Simulation summary

ωB97X-D3(BJ) gives gaseous CrBr (name: chromium monobromide) a Cr-Br distance of 2.360 Å.